Calculated properties

the gas-phase dissociation BH2(SMe) → BH2 + SMe by ωB97M-V//ωB97X-D3(BJ) (remark: not checked against measurements) => 0 K bond dissociation energy 4.81 eV
the gas-phase dissociation SnOF → SnF + O by CCSD(T)//ωB97X-D3(BJ) (remark: not checked against measurements) => 0 K bond dissociation energy 3.40 eV
gas-phase dissociation HNEt2 → CH3CHNHCH2CH3 + H, parent molecule: diethylamine by CCSD(T)//ωB97X-D3(BJ) (remark: not checked against measurements) => 0 K bond dissociation energy 3.90 eV
gas-phase dissociation GaMe(NH2) → GaMe + NH2 by PBE0-D3(BJ)//ωB97X-D3(BJ) (remark: not checked against measurements) => 0 K bond dissociation energy 2.12 eV
cleavage of the CHBrI–F bond in gas-phase CHFBrI by B2GP-PLYP-D3(BJ)//ωB97X-D3(BJ) (remark: not checked against measurements) => 0 K bond dissociation energy 4.43 eV
the gas-phase dissociation WOBr2 → WBr2 + O by PBE0-D3(BJ)//ωB97X-D3(BJ) (remark: not checked against measurements; a ground state's spin is unsure) => 0 K bond dissociation energy 7.48 eV
the gas-phase dissociation MoCl5(SMe2) → MoCl4(SMe2) + Cl by r²SCAN-D4//ωB97X-D3(BJ) (remark: not checked against measurements) => 0 K bond dissociation energy 2.00 eV
gas-phase dissociation Ga(MeCp)Me → GaMe + MeCp by r²SCAN-D4//ωB97X-D3(BJ) (remark: not checked against measurements) => 0 K bond dissociation energy 1.27 eV
gas-phase dissociation ZnMe(vinyl) → Zn(vinyl) + CH3 by CCSD(T)//ωB97X-D3(BJ) (remark: not checked against measurements) => 0 K bond dissociation energy 3.26 eV
cleavage of the Se(SiH$_3$)–H bond in gas-phase SeH(SiH$_3$) by r²SCAN-D4//ωB97X-D3(BJ) (remark: not checked against measurements) => 0 K bond dissociation energy 3.21 eV
gas-phase dissociation Si(NEt2)(OMe)3 → Si(OMe)3 + NEt2 by B2GP-PLYP-D3(BJ)//ωB97X-D3(BJ) (remark: not checked against measurements) => 0 K bond dissociation energy 4.34 eV
gas-phase dissociation ZrCpMe2 → ZrCpMe + CH3 by r²SCAN-D4//ωB97X-D3(BJ) (remark: not checked against measurements) => 0 K bond dissociation energy 2.77 eV
the gas-phase dissociation MoO2(OMe) → MoO2 + OCH3 by PBE0-D3(BJ)//ωB97X-D3(BJ) (remark: not checked against measurements) => 0 K bond dissociation energy 4.28 eV
the gas-phase dissociation NbCl2 → NbCl + Cl by r²SCAN-D4//ωB97X-D3(BJ) (remark: not checked against measurements) => 0 K bond dissociation energy 5.00 eV
the gas-phase dissociation BiH3 → BiH2 + H by B2GP-PLYP-D3(BJ)//ωB97X-D3(BJ) (remark: not checked against measurements) => 0 K bond dissociation energy 2.38 eV
the gas-phase dissociation ZrCl3(OAc) → ZrCl2(OAc) + Cl by ωB97M-V//ωB97X-D3(BJ) (remark: not checked against measurements) => 0 K bond dissociation energy 4.68 eV
cleavage of the TiH$_2$–O bond in gas-phase Ti(O)H$_2$ by r²SCAN-D4//ωB97X-D3(BJ) (remark: not checked against measurements) => 0 K bond dissociation energy 7.20 eV
Se(NH$_2$) + NH$_2$ dissociation channel of the isolated Se(NH$_2$)$_2$ molecule by r²SCAN-D4//ωB97X-D3(BJ) (remark: not checked against measurements) => 0 K bond dissociation energy 2.14 eV
gas-phase dissociation BBr3(PMe3) → BBr3 + PMe3 by B2GP-PLYP-D3(BJ)//ωB97X-D3(BJ) (remark: not checked against measurements) => 0 K bond dissociation energy 1.62 eV
gas-phase dissociation Sc(OMe)3 → Sc(OMe)2 + OCH3 by B2GP-PLYP-D3(BJ)//ωB97X-D3(BJ) (remark: not checked against measurements) => 0 K bond dissociation energy 4.92 eV
the gas-phase dissociation AsH2(OEt) → AsH2 + OEt by r²SCAN-D4//ωB97X-D3(BJ) (remark: not checked against measurements; a structure keeps a stray imaginary mode) => 0 K bond dissociation energy 2.59 eV
SO$_2$ + OH dissociation channel of the isolated SO$_2$(OH) molecule by ωB97M-V//ωB97X-D3(BJ) (remark: not checked against measurements) => 0 K bond dissociation energy 1.11 eV
gas-phase dissociation SiH(NMe2) → SiH + NMe2 by B2GP-PLYP-D3(BJ)//ωB97X-D3(BJ) (remark: not checked against measurements) => 0 K bond dissociation energy 4.07 eV
the gas-phase dissociation Ru(allyl)Cl(CO)3 → Ru(allyl)Cl(CO)2 + CO by ωB97M-V//ωB97X-D3(BJ) (remark: not checked against measurements) => 0 K bond dissociation energy 1.46 eV